With r²SCAN, we obtain for HfZrGe$_{2}$O$_{8}$ (I$\bar{4}$, #82) a formation energy of -2.82 eV per atom.

Calculations on Hg$_{3}$ZnSeTe$_{3}$ (Pmm2, #25) (+1.6% (001) biaxial strain) with Stillinger-Weber (force field) yield a lowest optical phonon at the zone centre (negative if imaginary) of 39.95 cm⁻¹.

With PBEsol+SOC, we obtain for Co3Al2Ge (Cmmm) a density of states within about 0.2 eV of the Fermi level of 0.456 states/eV per atom, a largest spin moment on one atom of 0.485 μB and a largest orbital moment on one atom, in size of 0.018 μB.

With r2SCAN+SOC, we obtain for Sc$_{4}$Ag$_{4}$Al$_{3}$In (Imm2, #44) a density of states within about 0.4 eV of the Fermi level of 0.628 states/eV per atom and an energy of mixing from ScAgIn and ScAgAl in the P-6m2 structure of 3.164 meV/atom.

Calculations on ScIn2N3 (P-3m1) (-1.5% biaxial strain in the (0001) plane, other dimensions held) with GGA-PBEsol yield an energy relative to the unstrained cell of 8.817 meV/atom and a mean in-plane stress, positive in tension of -7.707 GPa.

With r²SCAN, we obtain for In$_{2}$Al$_{3}$N$_{5}$ (R3m, #160) (+2% (0001) biaxial strain) a lowest optical phonon at the zone centre (negative if imaginary) of 65.21 cm⁻¹, a mean electronic relative permittivity of 5.468 and a long-wavelength refractive index (mean over directions) of 2.338.

Calculations on mercury(II) cyanamide (P2$_{1}$/c, #14) with DD-RSH-CAM yield a theoretical band gap of 4.01 eV.

With r²SCAN, we obtain for wurtzite-derived zinc silicon nitride (strained +3.6% in shear between [001] and [100]) a theoretical smallest direct gap of 4.115 eV.

With GGA-PBEsol, we obtain for D022 VPd$_{3}$ a magnetic moment of 0.08 μB per atom.

Calculations on Ga$_{2}$AlNP$_{2}$ (Imm2, #44) (at a pressure of 8 GPa) with r2SCANh yield a theoretical smallest direct gap of 1.353 eV.

With PET-OMAD-S (machine-learned potential), we obtain for Al$_{2}$In$_{3}$N$_{5}$ (Imm2, #44) a volume of 13.3 Å³ per atom.

Calculations on Sr$_{2}$CuSn$_{3}$ (Cm, #8) with HSE yield a volume of 27.8 Å³ per atom.

With r²SCAN, we obtain for TaRu$_{3}$B (Pm$\bar{3}$m, #221) an electron-phonon coupling constant λ of 0.213 and an electrons' mean free path at 300 K of 11.96 nm.

With r²SCAN, we obtain for YNbSe$_{4}$ (C2/c, #15) (-2% (010) biaxial strain) a lowest optical phonon at the zone centre (negative if imaginary) of 53.10 cm⁻¹.

Calculations on InAl$_{3}$P$_{4}$ (Pmm2, #25) with r²SCAN yield a lattice constant a of 3.943 Å, a lattice constant b of 7.898 Å, a lattice constant c of 5.577 Å, a density of 3.056 g/cm³ and a mean distance to the nearest neighbour of 2.390 Å.

Calculations on Rh$_{2}$CdIn$_{3}$ (Fmmm, #69) with PET-MAD-S 1.6 (machine-learned potential) yield a volume of 21.1 Å³ per atom.